Computed values

[r²SCAN] Cs2YAcS4 in R-3m, window: 200 300: strongest IR peak position (200–300 cm⁻¹) = 220 cm⁻¹, IR intensity of the strongest mode between 200 and 300 cm⁻¹ = 514 km/mol per formula unit, ΣI_IR/V (200–300 cm⁻¹) = 2.00 km/mol per Å³, strongest IR line intensity at 200–300 cm⁻¹ normalized to the sum over the entire spectrum = 17 %, frequency of the highest optical mode at q = 0 neglecting LO–TO splitting = 277 cm⁻¹